Calculated properties

Calculations on a Se-on-Te substitution (SeTe) (site 3 of 3) in GeLa₆Te₅ (C2/m, monoclinic) (substitution level 1/15) with vdW-DF (remark: doubtful: it includes the strain energy of another functional's geometry) yield an energy of substitution of -0.67 eV.
Calculations on a Br-on-Te substitution (BrTe) (site 5 of 5) in Se₂Te₅Zn₇ (Cm, monoclinic) (substitution level 1/15) with hybrid DFT (HSE06) yield an energy of substitution of 1.31 eV.